Calculated properties

orthorhombic Pu2TlF7 [Cmmm] was studied in r2SCAN shifted to the HSE06 gap, where its refractive index n along [100] at λ = 589 nm equals 1.60, its RI at 589 nm (along b) equals 1.60 and its RI at 589 nm (along c) equals 1.62.
monoclinic HgHI [C2] was studied in r2SCAN+rVV10 shifted to the HSE06 gap, where its refractive index at 589 nm in a direction 20° from the a axis equals 2.37, its RI at 589 nm (along b) equals 2.41 and its refractive index at 589 nm at 19° to the c axis equals 2.95.
BaCuF5 [C2/m] was studied in r2SCAN shifted to the HSE06 gap, where its refractive index at 589 nm nearly normal to the bc plane equals 1.68, its refractive index at 589 nm at 3° to the c axis equals 1.76 and its RI at 589 nm (along b) equals 1.96.
Within r2SCAN+U+rVV10 shifted to the HSE06 gap, SrCa2VCl8 [P2/m] is found to have a refractive index at 589 nm nearly normal to the bc plane of 1.71, a refractive index at 589 nm at 3° to the c axis of 1.71 and a RI at 589 nm (along b) of 1.73.
Within r2SCAN shifted to the HSE06 gap + SOC, rhombohedral AcTl2CsBr6 [R3] is found to have a n_o(589 nm) of 1.93 and a RI at 589 nm (along c) of 1.90.
rhombohedral VCr3Na4Se8 [R-3m] was studied in r2SCAN shifted to the HSE06 gap, where its n_o(589 nm) equals 3.13 and its RI at 589 nm (along c) equals 2.80.
CrBr3 [R-3] was studied in r2SCAN+U+rVV10 shifted to the HSE06 gap, where its n_o(589 nm) equals 2.36 and its RI at 589 nm (along c) equals 2.24.
Within r2SCAN+rVV10 shifted to the HSE06 gap, orthorhombic AgCs2I3 [Pnma] is found to have a refractive index n along [100] at λ = 589 nm of 1.92, a RI at 589 nm (along b) of 1.93 and a RI at 589 nm (along c) of 1.91.
Within r2SCAN shifted to the HSE06 gap, BiTaO4 [I41/a] is found to have a n_o(589 nm) of 2.37 and a RI at 589 nm (along c) of 2.28.
monoclinic NaNiSO4F [C2/c] was studied in r2SCAN+U shifted to the HSE06 gap, where its refractive index at 589 nm in a direction 10° from the a axis equals 1.61, its refractive index at 589 nm at 35° to the c axis equals 1.63 and its RI at 589 nm (along b) equals 1.64.
Rb3I2Br [P-3m1] was studied in r2SCAN shifted to the HSE06 gap + SOC, where its n_o(589 nm) equals 1.70 and its RI at 589 nm (along c) equals 1.71.
tetragonal Tl2SeI2Br4 [I4/m] was studied in r2SCAN+rVV10 shifted to the HSE06 gap, where its n_o(589 nm) equals 3.00 and its RI at 589 nm (along c) equals 3.75.
Within r2SCAN+rVV10 shifted to the HSE06 gap, monoclinic HoSmNCl3 [C2/m] is found to have a refractive index at 589 nm in a direction 24° from the a axis of 2.00, a refractive index at 589 nm at 52° to the c axis of 2.08 and a RI at 589 nm (along b) of 2.08.
monoclinic Sr2NiSe2O6Cl2 [P21/c] was studied in r2SCAN+U shifted to the HSE06 gap, where its refractive index along c* at a wavelength of 589 nm equals 1.81, its refractive index n along [100] at λ = 589 nm equals 1.90 and its RI at 589 nm (along b) equals 1.90.
Within r2SCAN+rVV10 shifted to the HSE06 gap, monoclinic V2OF8 [P2/c] is found to have a 589 nm index of refraction with vibration direction nearly normal to (001) of 1.80, a RI at 589 nm (along b) of 1.85 and a refractive index at 589 nm in a direction 3° from the a axis of 1.93.
monoclinic C5H10N2O2 [P21/c] was studied in r2SCAN+rVV10 shifted to the HSE06 gap, where its refractive index at 589 nm in a direction 12° from the a axis equals 1.52, its refractive index at 589 nm at 37° to the c axis equals 1.57 and its RI at 589 nm (along b) equals 1.69.